DFT results

We ran r2SCAN+rVV10 on MoO$_2$Br$_2$ in Pmm2, #25 and found that its Mo-site V$_{zz}$ is -16.1 ×10²¹ V/m², its EFG asymmetry parameter η at the Mo site is 0.29, its absolute value of the nuclear quadrupole coupling constant of molybdenum is 8.57 MHz, its highest ν$_{NQR}$(Mo) is 2.53 MHz, its Br-site V$_{zz}$ is 25.4 ×10²¹ V/m² and its EFG asymmetry parameter η at the Br site is 0.40. When Sr$_2$AuSi in P2$_1$/m, #11 is calculated with r2SCAN, the Si-site V$_{zz}$ is 1.75 ×10²¹ V/m² and the EFG asymmetry parameter η at the Si site is 0.99. When LaSc$_2$ZrO in P4/mmm, #123 is calculated with r2SCAN, the O-site V$_{zz}$ is -0.13 ×10²¹ V/m², the EFG asymmetry parameter η at the O site is 0.00, the absolute value of the nuclear quadrupole coupling constant of oxygen is 0.083 MHz and the highest ν$_{NQR}$(O) is 0.025 MHz. We ran r2SCAN+rVV10 on Ba$_2$BeP$_2$ in Ibam, #72 and found that its Ba-site V$_{zz}$ is -5.73 ×10²¹ V/m², its EFG asymmetry parameter η at the Ba site is 0.46, its absolute value of the nuclear quadrupole coupling constant of barium is 32.7 MHz, its highest ν$_{NQR}$(Ba) is 16.9 MHz, its Be-site V$_{zz}$ is -0.005 ×10²¹ V/m² and its EFG asymmetry parameter η at the Be site is 0.30. When Sr$_5$Sb$_3$O in I4/mcm, #140 is calculated with r2SCAN+rVV10, the O-site V$_{zz}$ is -0.57 ×10²¹ V/m², the EFG asymmetry parameter η at the O site is 0.01, the absolute value of the nuclear quadrupole coupling constant of oxygen is 0.351 MHz and the highest ν$_{NQR}$(O) is 0.105 MHz. We ran r2SCAN on SrZn in Cmcm, #63 and found that its Sr-site V$_{zz}$ is -2.15 ×10²¹ V/m², its EFG asymmetry parameter η at the Sr site is 0.85, its absolute value of the nuclear quadrupole coupling constant of strontium is 15.9 MHz, its highest ν$_{NQR}$(Sr) is 2.49 MHz, its Zn-site V$_{zz}$ is -4.41 ×10²¹ V/m² and its EFG asymmetry parameter η at the Zn site is 0.39. We ran r2SCAN on SrMg$_{11}$Rh in C2/m, #12 and found that its Sr-site V$_{zz}$ is -1.85 ×10²¹ V/m², its EFG asymmetry parameter η at the Sr site is 0.96, its absolute value of the nuclear quadrupole coupling constant of strontium is 13.6 MHz, its highest ν$_{NQR}$(Sr) is 2.09 MHz, its Rh-site V$_{zz}$ is -1.46 ×10²¹ V/m² and its EFG asymmetry parameter η at the Rh site is 0.19. We ran r2SCAN+rVV10 on NaSn(C$_2$O$_4$)F·H$_2$O in P$\bar{1}$, #2 and found that its F-site V$_{zz}$ is 8.45 ×10²¹ V/m² and its EFG asymmetry parameter η at the F site is 0.52. We ran r2SCAN+rVV10 on YScH$_2$Br$_4$ in P$\bar{6}$m2, #187 and found that its Y-site V$_{zz}$ is 4.55 ×10²¹ V/m², its EFG asymmetry parameter η at the Y site is 0.00, its Sc-site V$_{zz}$ is 1.63 ×10²¹ V/m², its EFG asymmetry parameter η at the Sc site is 0.00, its absolute value of the nuclear quadrupole coupling constant of scandium is 8.65 MHz and its highest ν$_{NQR}$(Sc) is 1.85 MHz. When CdBeTe$_2$ in Pmc2$_1$, #26 is calculated with r2SCAN+rVV10, the Cd-site V$_{zz}$ is -3.30 ×10²¹ V/m², the EFG asymmetry parameter η at the Cd site is 0.48, the Be-site V$_{zz}$ is -0.067 ×10²¹ V/m², the EFG asymmetry parameter η at the Be site is 0.91, the absolute value of the nuclear quadrupole coupling constant of beryllium is 0.085 MHz and the highest ν$_{NQR}$(Be) is 0.048 MHz. We ran r2SCAN on Cu$_2$SnSiAs$_4$ in I$\bar{4}$, #82 and found that its Sn-site V$_{zz}$ is -1.43 ×10²¹ V/m², its EFG asymmetry parameter η at the Sn site is 0.00, its Si-site V$_{zz}$ is 0.31 ×10²¹ V/m², its EFG asymmetry parameter η at the Si site is 0.00, its As-site V$_{zz}$ is -11.1 ×10²¹ V/m² and its EFG asymmetry parameter η at the As site is 0.91. When K3SiPo3 in C2/m is calculated with r2SCAN+rVV10, the Si-site V$_{zz}$ is -2.25 ×10²¹ V/m² and the EFG asymmetry parameter η at the Si site is 0.03. When Ti$_2$Ga$_2$Al in Cmc2$_1$, #36 is calculated with r2SCAN, the Al-site V$_{zz}$ is -1.58 ×10²¹ V/m², the EFG asymmetry parameter η at the Al site is 0.93, the absolute value of the nuclear quadrupole coupling constant of aluminum is 5.59 MHz and the highest ν$_{NQR}$(Al) is 1.50 MHz. We ran r2SCAN on Ca$_2$PbOsO$_6$ in R3, #146 and found that its Pb-site V$_{zz}$ is 8.56 ×10²¹ V/m² and its EFG asymmetry parameter η at the Pb site is 0.00. We ran r2SCAN+U on Tl$_2$CuNiCl$_6$ in I4/mmm, #139 and found that its Ni-site V$_{zz}$ is -7.77 ×10²¹ V/m², its EFG asymmetry parameter η at the Ni site is 0.00, its absolute value of the nuclear quadrupole coupling constant of nickel is 30.4 MHz and its highest ν$_{NQR}$(Ni) is 15.2 MHz. We ran r2SCAN on Ti10GaSb5 in I422 and found that its Ga-site V$_{zz}$ is 8.30 ×10²¹ V/m², its EFG asymmetry parameter η at the Ga site is 0.00, its absolute value of the nuclear quadrupole coupling constant of gallium is 34.3 MHz and its highest ν$_{NQR}$(Ga) is 17.2 MHz. When ZrTiZn$_{17}$ in R3m, #160 is calculated with r2SCAN, the Zr-site V$_{zz}$ is 1.94 ×10²¹ V/m², the EFG asymmetry parameter η at the Zr site is 0.00, the absolute value of the nuclear quadrupole coupling constant of zirconium is 8.27 MHz, the highest ν$_{NQR}$(Zr) is 2.48 MHz, the Ti-site V$_{zz}$ is 1.33 ×10²¹ V/m² and the EFG asymmetry parameter η at the Ti site is 0.00. When VTe$_4$At in P$\bar{1}$, #2 is calculated with r2SCAN+rVV10, the V-site V$_{zz}$ is 2.56 ×10²¹ V/m², the EFG asymmetry parameter η at the V site is 0.66, the absolute value of the nuclear quadrupole coupling constant of vanadium is 3.21 MHz, the highest ν$_{NQR}$(V) is 0.657 MHz, the At-site V$_{zz}$ is -64.6 ×10²¹ V/m² and the EFG asymmetry parameter η at the At site is 0.10. When HfSiS in P4/nmm, #129 is calculated with r2SCAN, the S-site V$_{zz}$ is -1.97 ×10²¹ V/m², the EFG asymmetry parameter η at the S site is 0.00, the absolute value of the nuclear quadrupole coupling constant of sulfur is 3.31 MHz and the highest ν$_{NQR}$(S) is 1.65 MHz. When NaAsP2O8 in C2/m is calculated with r2SCAN, the Na-site V$_{zz}$ is -1.56 ×10²¹ V/m², the EFG asymmetry parameter η at the Na site is 0.24, the absolute value of the nuclear quadrupole coupling constant of sodium is 3.92 MHz, the highest ν$_{NQR}$(Na) is 1.98 MHz, the As-site V$_{zz}$ is 2.83 ×10²¹ V/m² and the EFG asymmetry parameter η at the As site is 0.10. We ran r2SCAN on La$_2$PdAgAs$_2$O$_2$ in P$\bar{4}$m2, #115 and found that its La-site V$_{zz}$ is 10.9 ×10²¹ V/m², its EFG asymmetry parameter η at the La site is 0.00, its absolute value of the nuclear quadrupole coupling constant of lanthanum is 54.4 MHz, its highest ν$_{NQR}$(La) is 11.7 MHz, its Ag-site V$_{zz}$ is 3.16 ×10²¹ V/m² and its EFG asymmetry parameter η at the Ag site is 0.00. We ran r2SCAN+U on Zn$_2$FeSbO$_6$ in P2$_1$/m, #11 and found that its Fe-site V$_{zz}$ is 3.38 ×10²¹ V/m², its EFG asymmetry parameter η at the Fe site is 0.82, its Sb-site V$_{zz}$ is 17.4 ×10²¹ V/m², its EFG asymmetry parameter η at the Sb site is 0.11, its absolute value of the nuclear quadrupole coupling constant of antimony is 229 MHz and its highest ν$_{NQR}$(Sb) is 68.5 MHz. We ran r2SCAN+rVV10 on C15H18Cl2O in C2 and found that its O-site V$_{zz}$ is 17.3 ×10²¹ V/m², its EFG asymmetry parameter η at the O site is 0.94, its absolute value of the nuclear quadrupole coupling constant of oxygen is 10.7 MHz and its highest ν$_{NQR}$(O) is 2.87 MHz. When Y$_2$Ga$_3$Al$_2$ in Cmcm, #63 is calculated with r2SCAN, the Al-site V$_{zz}$ is -1.53 ×10²¹ V/m², the EFG asymmetry parameter η at the Al site is 0.16, the absolute value of the nuclear quadrupole coupling constant of aluminum is 5.42 MHz and the highest ν$_{NQR}$(Al) is 1.62 MHz.